DFT results

Within r2SCAN, the Σ33 (118)[1-10] CSL symmetric tilt grain boundary in Al (fcc) (remark: not checked against measurements) is found to have an ideal work of separation of 1.61 J/m2.

Within RPBE, the bcc Mo(110) / 2.6 O atoms per nm² / fcc Cu(111) junction (listed from the bottom up, matched at 11:14 surface cells, strained by up to 1.7%, each crystal's close-packed rows turned from the last one's by 4°) (remark: the same calculation in r2SCAN missed its lab check; an idealized interface; the parted faces rebuild) is found to have a work of separation along the weakest cleavage plane of 2.07 J/m2.

Within PBEsol, the Σ = 3 asymmetrical [1-10] tilt boundary (110)/(114) in b.c.c. tantalum (remark: not checked against measurements; may depend on the cell's size) is found to have an ideal work of separation of 4.43 J/m2.

(11-27)/(11-27) symmetric tilt interface with common [1-100] axis between two grains of hcp Hf was studied in PBEsol (remark: not checked against measurements; may depend on the cell's size), where its ideal work of separation equals 3.37 J/m2.

Within r2SCAN, the Σ29 (423)[11-2] symmetric tilt grain boundary in bcc W (remark: not checked against measurements) is found to have an ideal work of separation of 5.12 J/m2.

Within RPBE, the (111)[1-10] symmetric tilt grain boundary in θ-CuAl2 (remark: not checked against measurements; a lower structure may exist) is found to have an ideal work of separation of 1.80 J/m2.

Within RPBE, the Σ73 (981)[-111] symmetric tilt grain boundary in fcc Ir (remark: not checked against measurements; a lower structure may exist) is found to have an ideal work of separation of 3.92 J/m2.

Within PBEsol, the Σ83 (735)[11-2] symmetric tilt grain boundary in fluorite NiSi2 (remark: not checked against measurements) is found to have an ideal work of separation of 2.00 J/m2.

Within r2SCAN, the Σ35 (513)[11-2] symmetric tilt grain boundary in rock-salt MgO (remark: not checked against measurements) is found to have an ideal work of separation of 2.26 J/m2.

Within RPBE, the (31-43) twin boundary of WC (WC structure) (remark: not checked against measurements) is found to have an ideal work of separation of 4.27 J/m2.

the Σ3 (771)/(113)[1-10] asymmetric tilt grain boundary in diamond-cubic C was studied in PBEsol (remark: not checked against measurements; a lower structure may exist; may depend on the cell's size), where its ideal work of separation equals 8.71 J/m2.

Within r2SCAN, the Σ11 (441)/(-2-25)[1-10] asymmetric tilt grain boundary in CsCl-type IrAl (remark: not checked against measurements) is found to have an ideal work of separation of 3.29 J/m2.